DFT results

r2SCAN+rVV10 predicts that the MgZn<sub>3</sub>Te<sub>4</sub> (11-20) surface (space group P3m1) (film 10.8 angstroms in thickness) has an ionization potential of 5.7 eV.